First-principles data

S on N's site with added H near the interface of Si3N4 on the polar faces of GaN (3.9 Å into the GaN from interface 1, the Ga face, (0001), of GaN against Si3N4) was studied in HSE06 (remark: one site in one model), where its net spin moment, q = +1 equals 1 Bohr magnetons and its largest Hirshfeld-projected spin on any one atom, an Ga atom, charge state +1 equals 0.31 Bohr magnetons.
the reaction Ir(MeCp)(cod)* → Ir(cyclo[C(CH2)CHCHCHCH])(cod)* + H* on Ir(211) precovered with 5.5 H per nm² (1.82 nm² cell, cod: 1,5-cyclooctadiene) was studied in harmonic transition-state theory on optB88-vdW//rev-vdW-DF2 (remark: the same calculation in rev-vdW-DF2 missed its lab check on clean surfaces' barriers; the barrier may be far too high, as the path may not begin at the reactant's lowest pose; any barrier to entering the layer is left out; may be too fast, as any rise to the separated fragments isn't counted), where its log₁₀ of the reaction probability per gas-surface collision at 300 °C, without blocking by the layer equals 0.0.
cubic BN (F-43m) with Be on 1.56% of the B sites (1.3×10²¹ cm⁻³) (periodic array of neutral dopants, at the undoped r2SCAN lattice, no spin-orbit coupling) was studied in HSE06 on r²SCAN geometries (remark: not checked against measurements), where its free-hole-to-acceptor ratio p/N_A equals 1 and its calculated E_g (undoped host) equals 5.786 eV.
ZrI4 adsorbed on Al-terminated D023-ZrAl3(110) was studied in rev-vdW-DF2, where its ΔE_ZPE upon adsorption equals 0.01 eV, its total net Bader charge summed over the adsorbate atoms equals -1.17 e, its work-function difference between the surface with and without the adsorbate, one adsorbate per 1.47 nm² equals 0.08 eV and its upper end of the adsorbate's harmonic vibrational spectrum equals 175 cm^-1.
Sc at the Σ5 (210)[001] symmetric tilt grain boundary in bcc Mo (one solute atom per 0.89 nm²) was studied in RPBE (remark: only its sign in r2SCAN was checked against measurements), where its Rice-Wang strengthening energy per solute atom (positive = strengthening, negative = embrittling), solute left at its as-cleaved site equals -0.54 eV.
In on Hf's site near the interface of amorphous HfO2 on amorphous InGaZn4O7 (6.0 Å into the amorphous HfO2 from interface 2, at a site bonded to 6 O) was studied in r2SCAN (remark: one site in one model; involves a charge at which the stack's own anions bond to each other; the same calculation in HSE06 missed its lab check), where its effective correlation energy U for defect charge q = 0 equals -0.48 eV.
The (Ti_Zr + N_O) complex in monoclinic ZrO2 (P21/c, no. 14) (charge 0, spin 1/2, on the O site with 3 Zr at a mean 2.09 Å, about C1 symmetry, nucleus: Zr with 6 O at 2.03 to 2.28 Å and 1 N at 2.24 Å, 2.24 Å from the atom with the most spin) was studied in HSE06 (remark: this charge is never the stable one), where its Voronoi atomic spin population ρ equals -0.007 electrons, its spin-up minus spin-down s occupation in the atom's PAW sphere equals -0.002 electrons and its d-projected spin magnetization within the atom's PAW sphere equals -0.008 electrons.
Interstitial N at the coherent twin boundary on (111) in Au (Fm-3m) (relative to its lowest site in the bulk) was studied in r²SCAN (VASP) (remark: not checked against measurements), where its E_seg (0.5 Å from the fault midplane, coordinated by 4 Au) equals 0.117 eV, its E_seg (1.8 Å from the fault midplane, coordinated by 4 Au) equals -0.073 eV, its E_seg (3.0 Å from the fault midplane, coordinated by 4 Au) equals -0.025 eV, its E_seg (4.2 Å from the fault midplane, coordinated by 4 Au) equals 0.002 eV and its E_seg (8.3 Å from the fault midplane, coordinated by 6 Au) equals 0.530 eV.
An In atom (bonded to 6 O at 2.14 to 2.20 Å) in In-Ga-Zn oxide (amorphous, 2:1:2 metal atomic ratio) (defect-free, quenched sample 5) was studied in r2SCAN (remark: such values missed their lab check, which had only other elements; a learned potential made the glass), where its ¹¹⁵In C_Q equals 29 MHz and its asymmetry parameter η of the electric field gradient tensor equals 0.66.
An O atom (bonded to 1 H at 0.97 Å, 1 Ga at 1.85 Å and 1 Zn at 1.94 Å; bonded to the added H; 1.5 Å into the amorphous InGaZnO4 from the interface) at Sn on Ga's site with added H (charge +2; 2.0 Å into the amorphous InGaZnO4 from the interface) in a stack of a-Al2O3/a-InGaZnO4 stack was studied in r²SCAN ΔSCF on HSE06 geometries (remark: atoms' shifts narrowly missed their lab check; one small model of the interface; includes a wider rearrangement of the stack), where its O 1s BE shift (reference: mean peak position inside the amorphous InGaZnO4, defect absent) equals 1.92 eV.
Within ωB97X-D3(BJ), the reactant complex of the gas-phase protolysis Al(C2H5)3 + CH3C(O)OH → Al(CH3C(O)O)(C2H5)2 + C2H6 (singlet) is found to have an Al–C distance (bond broken in the reaction) of 2.02 angstrom, a Mayer bond index of the Al-C bond that the reaction cleaves of 0.89, a H–O distance (bond broken in the reaction) of 0.99 angstrom, a Mayer bond index of the H-O bond that the reaction cleaves of 0.89, an Al–O distance (bond formed in the reaction) of 1.97 angstrom and an Al-O MBO (bond formed on reaction) of 0.48.
Within r²SCAN+rVV10, initially bare Rh(111), after adsorbing 16.1 O per nm² (0.75 nm² cell) (remark: r2SCAN+rVV10's magnetism here may be an artefact; this method missed its lab check on level shifts) is found to have a φ of 6.70 eV and a Φ(modified) − Φ(unmodified) of 1.46 eV.